Computed values

Within HSE06-D3(BJ)//r²SCAN+rVV10, the etch step Br2(g) → Br (on a further Si) + Br (on a further Si), with the surface's Si-Si parted, and Si-H formed (the first reaction of Br2 near the Si-Si back bond of (*Si)SiBr3; once the site has reacted with 2 HBr) on Si(100)-(2×1), with one H on each dimer atom (1.18 nm² cell) (remark: not checked against measurements) is found to have an adsorption energy before reaction (negative if bound) of -0.45 eV and a reaction energy (from the separated reactants to the product) of -0.82 eV. Ga on Al's site next to a vacancy of N in wurtzite AlN (P63mc) (net spin 0 μB at charge +1 and 1 μB at charge 0) was studied in DD-r²SCAN (remark: from an extrapolated curve; such barriers missed their lab check, and real ones can be far lower), where its classical capture barrier from the configuration-coordinate curves (electron capture at charge +1) equals 0.42 eV.